Simulation summary

α-cristobalite SiO2(101) with 4.9 single silanols per nm², reaction O-SiHCl2* + H2O → O-SiHCl(OH)* + HCl (co-reactant's ligand exchange; following O-H* + SiHCl3 → O-SiHCl2* + HCl; the grafted Si is bonded to one O of the surface), 1.63 nm² cell / r2SCAN+rVV10 (remark: the saddle covers only part of the step) / lower bound on the imaginary vibrational wavenumber of the transition state 102 1/cm
reaction Ni(PF3)4(g) + 1/2 Si2Cl6(g) + 3/2 H2(g) → NiSi(s) + 4 PF3(g) + 3 HCl(g) / RPBE//rev-vdW-DF2 (remark: this method missed its lab check, putting depositions too far uphill) / electronic energy of reaction 2.52 eV / ΔG_rxn (200 °C, each gas at 1 bar) -0.71 eV / ΔG_rxn (300 °C, each gas at 1 bar) -1.32 eV / ΔG_rxn (400 °C, each gas at 1 bar) -1.93 eV
low-density a-InGaZnO4 model with ρ = 5.53 g·cm⁻³, In atom (with a share of the trapped electrons; neighbours O at 2.15, 2.15, 2.27 and 2.45 Å; nearest metal In at 2.97 Å; 3.25 Å from the defect) at interstitial H (charge -1; as a hydroxyl; nearest metals Ga at 2.4 Å, In at 2.6 Å, In at 2.7 Å, Ga at 2.7 Å and Ga at 2.9 Å) / r2SCAN ΔSCF (remark: not checked against measurements; a learned potential made the glass; metals trap two of the electrons, and in HSE06 such forms are almost never as stable as charge +1; without the cell's charged background, about 0.2 eV higher per unit of positive charge) / In 3d XPS binding energy shift vs. the mean over In atoms in the defect-free film -0.58 eV
[Cu(C2O4)(OH)]²⁻(aq), linear, singlet, ligand bound by 1 carboxyl O; ligand, in any protonation state: oxalate / ωB97M-V/SMD//B3LYP-D4 with no outer waters / intrinsic atomic orbital (IAO) charge of the Cu atom 0.66 e / intrinsic atomic orbital charge on the oxalate ligand -1.84 e / sum of IAO atomic charges over the OH ligand -0.82 e / IAO charge on the most positive H 0.368 e
Al/Co-terminated CoAl(110) surface with adsorbed Al(CH3CH(CH2)CH3)3Cl / r2SCAN+rVV10//rev-vdW-DF2 (remark: the same calculation in rev-vdW-DF2 missed its lab check; the slab's lower magnetic state isn't used) / formation energy referenced to solid Al and gas-phase CH4, HCl and H2 5.62 eV
gas-phase dissociation ZrCl3(SMe) → ZrCl2(SMe) + Cl / CCSD(T)//ωB97X-D3(BJ) (remark: not checked against measurements) / BDE(0 K) 5.00 eV
amorphous In-Ga-Zn oxide (In:Ga:Zn = 2:2:1), Ga atom (bonded to 4 O; 3.28 Å from the defect) at interstitial H (charge -1; as H on metal; nearest metals In at 1.7 Å, Ga at 2.5 Å, Ga at 2.6 Å, Ga at 3.3 Å and Ga at 3.3 Å) / HSE06 on r2SCAN geometries (remark: such values missed their lab check; a learned potential made the glass; the structure isn't a minimum in HSE06; usually not the lowest form at this charge) / C_Q(⁷¹Ga) 18.7 MHz
gaseous ZnH(hmds), name: (bis(trimethylsilyl)amido)hydridozinc / PBE0-D3(BJ)//ωB97X-D3(BJ) (remark: not checked against measurements; the ion is at best metastable) / AEA 0.01 eV / anion VDE 1.13 eV
clean Si(100)-p(2×2) with buckled dimers, Cl atom (in ClSi; bonded to Si) of reacted SiCl2 (split into ClSi (on Si) and Cl (on Si)), surface coverage 0.85 nm⁻² / PBEsol ΔSCF on r2SCAN+rVV10 geometries (remark: not checked against measurements; other products may be lower) / ΔEB(Cl 2p3/2) relative to Si-bonded Cl in SiCl2 gas -1.89 eV
Mo(110)-(2×1)-O (θ = 1/2, 3-fold hollow sites), surface Mo atom (bonded to 2 O and 10 Mo, and to Cl of the adsorbate; 1.1 Å below the adsorbate-free surface's top heavy atom) beside reacted Si(nPr)Cl3 (split into C3H7Cl2Si (on O) and Cl (on Mo)), surface coverage 0.89 nm⁻² / PBEsol ΔSCF on r2SCAN+rVV10 geometries (remark: its lab check passed, but had no case like this; other products may be lower) / EB(Mo 3d5/2) (EF = 0, calibrated to one experimental line) 228.27 eV / Mo 3d5/2 binding energy shift relative to the substrate peak 0.37 eV
the gas-phase reaction MoO2F2 + SiH4 → MoO2HF + SiH3F / ωB97M(2)//PBE0-D3(BJ) (remark: not checked against measurements) / reaction enthalpy change, ΔH_rxn (298 K) 6.8 kJ/mol
bare Ru(0001) versus methylated amorphous SiO2 (SiOCH model) with 2.8 Si-CH3 per nm² and 1.4 OH per nm², initial uptake of tricarbonyl(trimethylenemethane)ruthenium after the inhibitor acetylacetone (enol) (100 Pa; a layer with a one-molecule gap in each cell wherever it stays), precursor pressure of 10 Pa / transition-state theory on rev-vdW-DF2//r2SCAN+rVV10 (no better than guessing on published processes) (remark: this method missed its lab check on sticking probabilities; first steps on ideal surfaces, not a film's selectivity; one patch of a glass that a learned potential made; the limits are for a further step that takes 1 s or no time; the slab may have a lower form; this approach missed its lab check on selectivity; uptake on Ru(0001) is rough; uptake on SiOCH may be too low) / minimum log10 ratio of the uptake rate on Ru(0001) to that on SiOCH at 250 °C 8.0 / minimum log10 ratio of the uptake rate on Ru(0001) to that on SiOCH at 350 °C 6.7 / upper limit of log10 of the uptake rate on Ru(0001) over that on SiOCH at 250 °C 10.4 / upper limit of log10 of the uptake rate on Ru(0001) over that on SiOCH at 350 °C 10.8